Computed values

r2SCAN predicts that Ir in Fm-3m (in shear on (001) along [110], other stresses relaxed) has a strain energy (at 1.4% shear strain) of 2.4 meV/atom, a strain energy (at 3.5% shear strain) of 15.0 meV/atom and a strain energy (at 7% shear strain) of 58.5 meV/atom.
RPBE//rev-vdW-DF2 gives CpH adsorbed on Co/Si-terminated CoSi(100) (remark: the same calculation in rev-vdW-DF2 missed its lab check) an adsorption energy (negative if bound) of -0.34 eV and a formation energy (against CH4(g) and H2(g)) of 6.16 eV.
rev-vdW-DF2 predicts that SiH3N(CH3)2* → SiH2N(CH3)2* + H* on Si-terminated TiSi(210) (b < c < a) (remark: not checked against measurements) has a reaction energy (each species adsorbed separately) of -0.24 eV.
ωB97M-V without VV10//ωB97X-D3(BJ) gives gaseous RhH(CO)4 (name: tetracarbonylhydridorhodium) a dipole moment of 0.75 D.
ωB97M-V//ωB97X-D3(BJ) gives the gas-phase dissociative electron attachment e⁻ + AlMe2(NMe2) → AlMe(NMe2) + CH3⁻ (remark: not checked against measurements) a thermochemical threshold energy at 0 K of 3.65 eV.
ωB97X-D3(BJ) gives gaseous CHCl⁺ (doublet, cation of: chloromethylene) a harmonic wavenumber (mode 1 of 3 in ascending order) of 890 cm-1, a harmonic wavenumber (mode 2 of 3 in ascending order) of 1179 cm-1 and a harmonic wavenumber (mode 3 of 3 in ascending order) of 3114 cm-1.
r2SCAN-D4/SMD//B3LYP-D4 gives the aqueous cleavage of the Y-O bond of Y(OH)F(H2O)-OY(OH)2(H2O) (a cluster model of Y2O3) by F⁻ (3 further explicit waters, etchant at 1 mol/L, an alternative to the lowest path found, a path on which the metal first binds the new group) (remark: this method missed its lab check; the metal has fewer neighbors than in many solids, so may react far more easily than its film; the metal may hold too few waters; ωB97M-V's barriers on metals are below measured ones; forms with a further bridge, which can be much lower, were left out) a Gibbs energy barrier at 25 °C (largest rise from the reactants or any minimum reached first) of 44.7 kJ/mol.
PBEsol predicts that a single Mo adatom on N-covered Cu(111) (θ_N = 0.25 ML) (remark: the same calculation in r2SCAN+rVV10 missed its lab check on metal adatoms; the adatom is metastable, as it's lower once it enters or rearranges the surface; the added element's arrangement is assumed) has an adsorption energy from the free atom (negative if bound) of -9.071 eV.